Calculated properties

| formula | case | functional | remark | result |
|---|---|---|---|---|
| SiCl<sub>2</sub>CH<sub>3</sub>(ads) on Mo(110) | - | rev-vdW-DF2 | some starts fell apart, so it may be short-lived | minimum adsorbate–surface Si–Mo distance 2.47 angstrom; minimum adsorbate–surface Cl–Mo distance 2.58 angstrom; C–H bond length in the adsorbate 1.10 angstrom; C–Si bond length in the adsorbate 1.88 angstrom; Si–Cl bond length in the adsorbate 2.25 angstrom |
| H atom transfer from adsorbed CH<sub>3</sub>OH to the Si-terminated (112) surface of tetragonal MoSi<sub>2</sub>, leaving CH<sub>2</sub>OH* | - | harmonic transition-state theory on rev-vdW-DF2 | this method missed its lab check on barriers | log10(k<sub>f</sub>/s⁻¹) at 200 °C -3.6; log10(k<sub>f</sub>/s⁻¹) at 300 °C -0.8; log10(k<sub>f</sub>/s⁻¹) at 400 °C 1.2; log10 of the reverse reaction rate per site in s⁻¹ at unit coverages and 300 °C -4.6; log10 of the reaction probability per gas-surface collision at 300 °C -11.4 |
| gas-phase dissociative ionization e⁻ + SiEt(OMe)2 → SiEt(OMe) + OCH3⁺ (rearranged) + 2 e⁻ | - | PBE0-D3(BJ)//ωB97X-D3(BJ) | not checked against measurements | minimum energy thermochemically required for the reaction at 0 K 10.68 eV |
| amorphous Ga<sub>2</sub>O<sub>3</sub> | Ga atom (bonded to 5 O at 1.87 to 2.16 Å), no defects, quench #1 | HSE06 on r2SCAN geometries | such values missed their lab check; a learned potential made the glass; the sign means little, as η is near 1 | ⁷¹Ga quadrupolar coupling constant C_Q 18.1 MHz |